Computed values

compound & symmetry & system & theory & remark & magnetic moment [μ_B/atom] \\
\hline
trigonal BaAl$_2$Mn$_2$O$_8$ & P$\bar{3}$ & - & HSE & - & 0.46 \\
SrNi2O3 & Cmmm & - & BEEF-vdW & doubtful & 0.14 \\
tetragonal CsK$_2$RhO$_2$ & I4/mmm & under biaxial strain of +1% in the (001) plane & vdW-DF-cx & - & 0.33 \\
orthorhombic Ag$_2$FeSnS$_4$ & Fmm2 & biaxially strained by +2% in the (001) plane, cell otherwise fixed & HSEsol & - & 0.00 \\